Calculated properties

Pd6MoMg (space group P4/mmm), neutral magnesium vacancy, simulation box of 32 atoms | DFT (r2SCAN) | DOS near EF (about ±0.4 eV): 0.642 states/eV per atom